hydrogenated amorphous silicon carbon nitride (SiCN:H) with 39 at.% H (model composition Si$_{36}$N$_{22}$C$_{28}$H$_{54}$), reaction Si-H + H2O → Si-OH + H2 of one molecule with one Si-H bond, r(Si–H) = 1.5 Å, one bond selected for low E$_{TS}$, attacked Si CN = 1 (H) + 1 (N) + 2 (C), leaving H CN = 1 (Si) / rev-vdW-DF2 on r2SCAN+rVV10 geometries (remark: the same calculation in r2SCAN+rVV10 missed its lab check on reaction energies; the glass is a bond-switching model) / energy change on reaction (starting from the free gas and the empty glass, by-product lost to the gas phase, negative if energetically favoured) -1.07 eV
fluorinated monoclinic ZrO2(001), with 7.5 bridging F per nm², etch step *ZrF2 + HF(g) → *ZrF2-F + H (on 1 O) (HF splitting its H-F bond), periodic surface cell, 1.07 nm² in area / HSE06-D3(BJ)//r2SCAN+rVV10 (remark: not checked against measurements) / reaction energy relative to the separated reactants -1.41 eV